DFT results

We ran PBEsol on HSE06 geometries on silicon-site rhenium in quartz (SiO₂) [P3₂21, trigonal] (charge +1, spin 1, about C2 symmetry, nucleus: O with 2 Si at 1.60 to 1.62 Å, 3.52 Å from the atom with the most spin, mean of 2 alike) and found that its isotropic ¹⁷O hyperfine coupling a is -0.70 MHz, its axial ¹⁷O hyperfine coupling b (A∥ = a + 2b) is -0.31 MHz, its quadrupole coupling eQVzz/h of ¹⁷O is -4.99 MHz and its net spin on the atom (in its Voronoi cell) is 0.003 electrons.